Computed values

compound & symmetry & system & method & remark & result \\
\hline
TiN & Fm$\bar{3}$m, #225 & bound S–vacancy pair, with the vacancy on the N site,, S coordination: 6 Ti, incl. E$_f$(V_N) vs. elemental N, S source: H$_2$S, H$_2$ released & r2SCAN meta-GGA & not checked against measurements & energy of solution ΔE$_{sol}$ (ZPE not included) 3.57 eV; ZPE-corrected solution energy 3.51 eV \\
clean C54-TiSi$_2$(001) & - & H2O adsorbed on a full inhibitor layer of (dimethylamino)trimethylsilane (bound by SiMe3(NMe2) → SiC3H9* + C2H6N*; 1.3 per nm²), 1.57 nm² slab cell, gas phase at 10 Pa & transition-state theory on r²SCAN+rVV10 & this method missed its lab check on layers' densities and losses; the slab has a lower form & log10 θ$_{eq}$ of the intact molecule at 250 °C, neglecting reactions -5.2 \\
La/H co-substituted polar orthorhombic ZrO$_2$, La at 6.25% of the cation sublattice and H at 3.12% of the anion sublattice & - & 0 GPa, Zr$_{30}$La$_2$O$_{62}$H$_2$ quasirandom supercell, single configuration & HSE06 hybrid DFT & not checked against measurements & bulk modulus (Voigt–Reuss–Hill average) 193 GPa; Hill shear modulus, G$_H$ 100 GPa \\
bare ($\bar{1}$11) surface of monoclinic HfO$_2$ & - & C atom (in C4F5; bonded to 2 F and C) of reacted hexafluorobutadiene (split into C4F5 (on Hf and O) and F (on Hf)), coverage = 0.76/nm2 & r²SCAN on r²SCAN+rVV10 geometries & other products may be lower & ground-state q$_{Bader}$(C) 1.41 e \\
β-Si$_3$N$_4$ (0001) facet functionalized with NH$_2$ at 6.0/nm² and NH at 6.0/nm² & - & Ti atom (bonded to 4 I, and to N of the surface) of intact adsorbed TiI4, coverage = 0.67/nm2 & PBEsol ΔSCF on r²SCAN+rVV10 geometries & not checked against measurements; a bond of the surface opens; less sure, as electrons probably drifted into a level that the hole pulls down; less sure for a transition metal in a compound & core-level Ti 2p3/2 binding-energy shift (relative to Ti bonded to 4 I in gaseous titanium tetraiodide) -3.01 eV \\
InGaZnO$_4$ (amorphous, low density, 5.53 g/cm³) & - & Zn atom (bonded to 4 O; 3.58 Å from the defect) at interstitial H (charge -1; as a hydroxyl; nearest metals Zn at 2.5 Å, Zn at 2.5 Å, In at 2.6 Å, Ga at 2.7 Å and Ga at 2.9 Å) & LAK on r²SCAN geometries & such values missed their lab check; a learned potential made the glass; metals trap two of the electrons, and in HSE06 such forms are almost never as stable as charge +1; the sign means little, as η is near 1 & C_Q(⁶⁷Zn) 18.3 MHz \\
reaction Ir(acac)(CO)2(g) → Ir(s) + 3/2 C2H2(g) + 4 CO(g) + 2 H2(g) & - & acac: acetylacetonate & CCSD(T) with measured sublimation enthalpies & - & enthalpy change of the reaction at 298 K 5.97 eV \\
bare Mo(110) & - & surface Mo atom (bonded to H and 10 Mo; level with the adsorbate-free surface's top heavy atom; one of 2 alike) beside the adsorbed product of the step N2H4 → NHNH2* + H* (N2H4 dissociates at a bond to H), coverage 0.89 per nm² & r²SCAN ΔSCF on r²SCAN+rVV10 geometries & the product may have lower forms & Mo 3d5/2 core-level binding energy (CLBE, Fermi-level reference, aligned to one measured peak) 227.67 eV; XPS chemical shift of Mo 3d5/2 from the substrate component -0.22 eV; Mo 3d5/2 BE shift from the substrate line (initial-state part only) -0.09 eV; relaxation contribution to the Mo 3d5/2 chemical shift with respect to the substrate peak -0.13 eV \\
corundum-type Ga$_2$O$_3$ & - & Ta$_\text{Ga}$ defect, defect charge +2, conc. 1E20 cm-3, w/o free-carrier scattering, directional avg. & HSE06 (partly with r²SCAN force constants) + T-matrix and Boltzmann transport & the same calculation in r2SCAN missed its lab check on dopants that give free carriers; the defect's scattering is probably a little low & lattice thermal conductivity at 300 K with a boundary scattering length of 20 nm 5.01 W/m-K; lattice thermal conductivity at 300 K with a boundary scattering length of 100 nm 7.19 W/m-K; lattice thermal conductivity at 300 K with a boundary scattering length of 1000 nm 10.2 W/m-K \\
N2O adsorbed on Co(0001) & - & - & RPBE//rev-vdW-DF2 & the same calculation in rev-vdW-DF2 missed its lab check; some starts fell apart, so it may be short-lived & ΔE$_{ads}$ (negative for stable adsorption) 0.28 eV; energy of formation from NH$_3$(g), H$_2$O(g) and H$_2$(g) 4.64 eV \\
adsorbate-free Ge(001)-(2×1) & - & reaction SiH2Cl2(g) → SiHCl2* + H* (dissociative adsorption; SiHCl2 goes to the P atom and H to the Ge atom) at the two atoms of one dimer (bare Ge and bare P), lateral cell area of 2.56 nm² & HSE06-D3(BJ)//r²SCAN+rVV10 & r2SCAN+rVV10 missed its lab check on barriers & surface reaction barrier from the adsorbed reactant, E$_{act}$ 0.43 eV; barrier for the reverse reaction 1.49 eV; overall barrier height, largest energy difference between any state and a later, higher one 0.43 eV \\
InBr + Cl channel of gas-phase InClBr dissociation & - & - & ωB97M-V//ωB97X-D3(BJ) & not checked against measurements & bond dissociation energy at 0 K 1.93 eV \\
gas-phase ion-pair formation e⁻ + GeH3(NHMe) → GeH3⁻ + NHMe⁺ (rearranged) + e⁻ & - & - & CCSD(T)//ωB97X-D3(BJ) & not checked against measurements & reaction threshold energy from thermochemistry at 0 K 7.65 eV \\
reaction Si(SiH$_3$)$_2$(OH)-SiH$_3$ + HF$_2$⁻ (Si-Si cleavage, aqueous, Si cluster model) & - & 1 further explicit water, etchant at 1 mol/L, associative path & LC-ωPBE-D3(BJ)/SMD//B3LYP-D4 & this method missed its lab check; rough, as its top isn't a saddle; with so few waters the separated reactants lie too high, so the etchant seems too reactive & overall free-energy barrier ΔG‡ (25 °C, largest climb from the reactants or any earlier minimum) 98.9 kJ/mol; log10 of the pseudo-first-order Eyring rate constant per bond in s⁻¹ at 25 °C and 1 mol/L etchant -4.5 \\
amorphous In-Ga-Zn oxide (In:Ga:Zn = 3:2:1) & - & O atom (bonded to 1 In and 2 Ga; 2.63 Å from the defect) at interstitial H (charge -1; as H on metal; nearest metals Ga at 1.6 Å, In at 2.5 Å, In at 2.7 Å, Ga at 3.2 Å and Ga at 3.3 Å) & LAK on r²SCAN geometries & such values missed their lab check; a learned potential made the glass; usually not the lowest form at this charge; includes a lasting rearrangement of the glass & ¹⁷O quadrupolar coupling constant C_Q 4.55 MHz \\
bixbyite In2O3 & Ia-3 & Zn on In's site next to interstitial H, charge 0, on the In site with 6 O at 2.13 to 2.23 Å, atom: O with 1 H at 1.01 Å, 3 In at 2.22 to 2.50 Å, 1 Zn at 2.38 Å and 1 O at 2.61 Å, 1.0 Å from the defect & r2SCAN meta-GGA & - & O Bader charge q (ground state) -1.35 e; Bader charge difference Δq of O (defective minus pristine crystal) -0.06 e \\
clean rutile SnO$_2$(110) surface & - & ligand transfer O* + SO2Cl2 → O-SO2Cl* + Cl*, which hands Cl to a top Sn atom (originally bonded to 5 O), A = 1.29 nm² per surface cell & r²SCAN+rVV10 & sensitive to the slab's thickness & length of the newly formed Cl-Sn bond in the product 2.35 angstrom; length of the newly formed S-O bond in the product 1.58 angstrom \\
chlorine-transfer step Cp2ScCl* + AlI$_2$* → Cp2Sc* + AlClI$_2$* on Al$_3$Sc(111) with Al/Sc termination & - & - & harmonic transition-state theory on rev-vdW-DF2 & this method missed its lab check on barriers & log10 k$_{fwd}$ (s⁻¹ per site, unit coverages) at 200 °C 9.3; log10 k$_{fwd}$ (s⁻¹ per site, unit coverages) at 300 °C 9.9; log10 k$_{fwd}$ (s⁻¹ per site, unit coverages) at 400 °C 10.3; log10 of the reverse rate coefficient in s⁻¹ per surface site at 300 °C, for unit coverages of the reacting species 9.8 \\
gas-phase dissociation YHEt2 → YEt2 + H & - & - & r²SCAN-D4//ωB97X-D3(BJ) & not checked against measurements & bond dissociation energy at 0 K 3.03 eV \\
Al-doped rutile TiO$_2$ with 2 Al replacing Ti and 1 O vacancy per 8 formula units & - & lowest-energy config. found, (110) film strained to match RuO$_2$, s.g. Cm & r²SCAN+rVV10 & not checked against measurements & strain energy relative to the unstrained cell 72.2 meV per formula unit; mean biaxial stress (negative if compressive) 7.1 GPa; strain applied to the film plane via the basal-plane lattice parameter (tension positive) -1.49 %; in-plane lattice-mismatch strain via c (negative if compressive) 5.16 % \\
gas-phase electron-impact dissociative ionization e + SnHCl$_2$ → SnCl$_2$⁺ + H + 2e & - & - & CCSD(T)//ωB97X-D3(BJ) & not checked against measurements & reaction threshold energy from thermochemistry at 0 K 11.00 eV \\
gas-phase dissociation Mo(O)Et → MoEt + O & - & - & r²SCAN-D4//ωB97X-D3(BJ) & not checked against measurements & bond dissociation energy at 0 K 6.16 eV \\
cross-layer W_SV_S complex in suspended monolayer 2H-WS$_2$ & - & - & dielectric-dependent range-separated hybrid r²SCAN & such values missed their lab check & (1+/2+) CTL above the VBM -0.17 eV; (1+/2+) CTL below the CBM 3.10 eV; (+2/+1) transition level referenced to vacuum -6.60 eV; (0/1+) CTL above the VBM 0.91 eV; (0/1+) CTL below the CBM 2.02 eV; (+1/0) transition level referenced to vacuum -5.53 eV \\
bare Ru(0001) surface & - & reaction Hf(OiPr)4 → Hf(OiPr)3* + OiPr* (Hf(OiPr)4 = tetraisopropoxohafnium) at a full inhibitor layer of butanethiol (bound by BuSH → C4H9S* + ½ H2; 5.7 per nm²), slab cell with a surface area of 1.57 nm² & rev-vdW-DF2//r²SCAN+rVV10 & not checked against measurements; a surface atom is drawn up, over an unknown barrier; from a constrained structure, not a true saddle; its electronic state is in doubt & apparent activation energy relative to the separated reactants 7.80 eV; E$_{TS}$ − E$_{IS}$, with the adsorbed state as initial state (IS) 8.52 eV; change in transition-state energy due to the inhibitor (inhibited − uninhibited, most favorable site on each) 9.98 eV \\
anatase cell of 8 TiO$_2$ units with 3 of its titanium atoms replaced by cerium & - & single quasirandom supercell with P1 symmetry at zero stress & r²SCAN+rVV10 & not checked against measurements; the anatase cell is probably only metastable; the anatase cell is partly reconstructed; functionals give different forms of the anatase cell & length of the shortest cell axis 3.534 angstrom; length of the intermediate cell axis 3.804 angstrom; longest lattice parameter 11.032 angstrom; volume per formula unit 36.38 Å³; maximum ionic displacement relative to the ideal sites 1.59 angstrom \\
near-interface Ge dangling bond with three Ge back-bonds at GeO$_2$/Ge(001) & - & 1.5 Å into the Ge from interface 2, total charge +1, reaction: Ge-H + H in a bond of the channel → bare Ge + H2 & HSE06 hybrid DFT & one path at one site in one model; not checked against measurements & reverse energy barrier 0.72 eV \\
the reaction Si2H6* → SiH3SiH2* + H* on Si-terminated CoSi2(111) precovered with 3.6 CO per nm² & - & 1.12 nm² cell & optB88-vdW//rev-vdW-DF2 & the same calculation in rev-vdW-DF2 missed its lab check on clean surfaces' barriers & activation energy (E$_a$) relative to the adsorbed reactant state 0.64 eV; reverse activation barrier from the separately adsorbed products 1.07 eV; transition-state energy relative to the gas-phase reactant 0.13 eV \\
quartz (SiO$_2$) & P3$_2$21, #154 & Mg$_\text{Si}$–P$_\text{Si}$, charge 0, spin 1/2, about C1 symmetry, nucleus: Mg with 4 O at 1.83 to 1.99 Å, part of the defect, 1.99 Å from the atom with the most spin & HSE06 hybrid DFT & HSE06, which gave the structure, may spread the hole too far; the isotropic part lacks core polarization & magnesium-25 hyperfine interaction along the principal axis of weakest coupling 2.90 MHz; magnesium-25 hyperfine interaction along the principal axis of second-strongest coupling 3.54 MHz; ²⁵Mg HFC principal component A$_{ii}$ (largest in magnitude) 3.59 MHz \\
TaNF$_2$* + H* → TaNF* + HF* on the N-terminated ε-TaN(10$\bar{1}$1) surface & - & - & rev-vdW-DF2 & this method missed its lab check; the saddle is only one stage's, and another may be higher; freeing the products takes more than this barrier; DFT didn't follow the whole path; a reactant or product has no intact minimum & transition-state energy relative to the separately adsorbed reactants 3.11 eV \\
the gas-phase dissociation ZrFCl3 → ZrFCl2 + Cl & - & - & PBE0-D3(BJ)//ωB97X-D3(BJ) & not checked against measurements & bond dissociation energy at 0 K 4.91 eV \\
NiSi & Pnma, #62 & Ge$_\text{Si}$ defect & optB86b-vdW on r²SCAN geometries & not checked against measurements & heat of solution of germanium (references: bulk Ge and bulk Si) 0.43 eV \\
CsCl-type RuAl Σ3 (112)[1$\bar{1}$0] symmetric tilt boundary with interstitial H & - & areal solute density 2.29 atoms/nm² & r²SCAN + Landauer transport & this method missed its lab check on pure metals' clean boundaries & Δγ$_{GB}$ (specific resistance change from the clean GB) -0.027 fΩ m²; area-specific resistance 0.627 fΩ m²; mean electron reflection probability 46.2 %; area-normalised Landauer conductance, G/A 0.7361 ×10¹⁵ S/m² \\